Formula  Functional  Remark  Energy change on dissociation at 0 K [eV]
gas-phase dissociation Co(SiCl3)(CO)⁺ (rearranged) → Co(SiCl3)⁺ (rearranged) + CO  ωB97M-V//ωB97X-D3(BJ)  not checked against measurements; a ground state's spin is unsure  1.70